DFT results

GaZrTaO6 (space group P321) | r²SCAN | mean atomic volume 11.2 Å^3/atom
Li4CaMo3O12 (space group I-42d) | r²SCAN | mean atomic volume 11.8 Å^3/atom